Calculated properties

According to EAM (force field), Pt<sub>3</sub>CuNiAl<sub>3</sub> (I4mm) (+2% (100) biaxial strain) has an atomic volume of 14.6 A^3/atom.
At the mBEEF level, Cu<sub>2</sub>SnP<sub>2</sub> (I-42d) (remark: doubtful: it includes the strain energy of another functional's geometry) shows a formation energy of 0.08 eV atom⁻¹.
At the DFT-PBEsol level, NaLi<sub>2</sub>AcBi<sub>2</sub> (P-3m1) shows an atomic volume of 26.5 A^3/atom.
At the TM level, ThRhAs (P-43m) shows a spectral reflectance at 589 nm of 52.64 %, a n(589 nm) of 3.260, a k at 589 nm of 3.064, a n(193 nm) of 1.281 and a k at 193 nm of 2.219.
At the r2SCAN+D3(BJ) level, GaB<sub>3</sub>N<sub>4</sub> (Imm2) (pressure: 6 GPa) shows an atomic volume of 9.3 A^3/atom.
At the SOGGA level, Sr<sub>2</sub>RuZnO<sub>6</sub> (C2/m) shows a net magnetic moment μ of 0.20 μ_B/atom.
According to rev-vdW-DF2, Hf2ZrTaS8 (P3m1) (at 8 GPa) has an atomic volume of 18.6 A^3/atom.
According to DFT (r2SCAN), ZnRhTe (F-43m) has a DOS near E<sub>F</sub> (about ±0.2 eV) of 0.452 states/eV per atom and an average Fermi velocity of 6.563 10⁵ m/s.
At the hybrid DFT (HSE06) level, Co<sub>2</sub>Ru<sub>4</sub>Ni<sub>6</sub>Cu<sub>3</sub> (C2/m) ([010] axis strained uniaxially by -0.75%) (remark: doubtful) shows an applied uniaxial stress (σ > 0 for tension) of -1.574 GPa.
At the DFT-PBEsol level, AsTe (Fm-3m) (-0.5% uniaxial strain along [001]) shows a DOS near E<sub>F</sub> (about ±0.2 eV) of 0.498 states/eV per atom, an average Fermi velocity of 15.69 10⁵ m/s, a strain energy per atom of 0.260 meV atom⁻¹ and an applied uniaxial stress (σ > 0 for tension) of -0.723 GPa.
According to PET-OMat-S (machine-learned potential), MnSn<sub>2</sub> (I4/mcm) (-1.2% (110) biaxial strain) has a strain energy per atom of 3.853 meV atom⁻¹ and an average of the two in-plane principal stresses (tension taken as positive) of -2.813 GPa.
According to PET-OMAD-S (machine-learned potential), Cd4ZnSTeSe3 (C2) (+2.4% uniaxial strain along [010]) has an atomic volume of 27.4 A^3/atom.